{"compound": "arsenopyrite-type rhodium diantimonide", "system": "substitutional tin on the antimony site, site 4e at 0.16 0.14 0.83", "method": "r2SCAN with HSE06 band edges", "(-/0) charge transition level above the VBM [eV]": 0.00, "(-/0) charge transition level below the CBM [eV]": 0.11}
{"compound": "monoclinic SrNiRuO6", "space_group": "C2", "system": "(11-1) slab, outermost layer 1.5 O (out of 2 O), subsurface Ru, from the bulk band edges", "method": "HSE06", "valence band maximum below the vacuum level [eV]": 6.62}
{"compound": "tetragonal Mo5Si3", "space_group": "I4/mcm", "system": "(110) surface, ending in 2 Mo over Si", "method": "r2SCAN", "workfunction [eV]": 4.50}
{"compound": "natrotantite (Na2Ta4O11)", "system": "(10-14) slab, outermost layer O, subsurface Na, from the bulk band edges", "method": "HSE06", "valence band maximum below the vacuum level [eV]": 8.39}
{"compound": "alpha-quartz SiO2", "space_group": "P3221", "method": "r2SCAN with HSE06 band edges", "remark": "only lower bounds", "p-type limit of E_F − E_V [eV]": 0.16, "E_C − E_F at the n-type dopability limit [eV]": -0.06}
{"compound": "tetragonal HoCo2Si2", "space_group": "I4/mmm", "system": "(001) slab, outermost layer half a plane of Ho, subsurface Si", "method": "r2SCAN", "outward shift δz of outer Ho atoms with respect to mid-slab [Å]": -0.37}
{"compound": "orthorhombic Pr3Mn4Sn4", "space_group": "Immm", "system": "(011) slab, outermost layer Pr, subsurface Mn and Sn", "method": "r2SCAN", "remark": "4f moments left out", "sphere-integrated magnetisation of the outermost manganese atoms [μ_B]": 4.15}
{"compound": "rhombohedral SbSiTe3", "space_group": "R-3", "system": "substitutional selenium on the tellurium site, in the growth that favours it most", "method": "r2SCAN+rVV10 with HSE06 band edges", "defect formation energy of the 0 charge state for E_F at the valence band edge [eV]": 0.17, "defect formation energy of the -2 charge state for E_F at the valence band edge [eV]": 2.27}